Computed values

* Hf4TlGaN2 [P-6m2]: HSE06 hybrid DFT (remark: doubtful: it includes the strain energy of another functional's geometry) formation energy -1.1 eV per atom
* orthorhombic AgAu2CuIn4Te8 [Amm2, No. 38]: DFT-LDA (remark: doubtful: it includes the strain energy of another functional's geometry) formation energy -0.1 eV per atom
* rhombohedral potassium yttrium indium chloride KYIn2Cl6 [R3, No. 146], R3 atomic arrangement with 70% mixed pairs: r2SCAN meta-GGA formation energy -1.9 eV per atom
* tetragonal intermetallic Mn2NiSn [P4/mmm, No. 123]: HSE06 hybrid DFT formation energy -0.1 eV per atom
* cubic cobalt nickel sulfide Co5NiS8 [F-43m, No. 216]: r2SCAN meta-GGA formation energy -0.5 eV per atom
* Mn3Co4Ga [P4/mmm]: RPA@PBEsol (remark: doubtful: it includes the strain energy of another functional's geometry) formation energy -0.1 eV per atom
* tetragonal intermetallic Nb2MoAu2 [I4/mmm, No. 139]: DFT (PBEsol) formation energy -0.2 eV per atom
* orthorhombic tungsten molybdenum germanide W2MoGe6 [C222, No. 21]: vdW-DF2 formation energy 0.4 eV per atom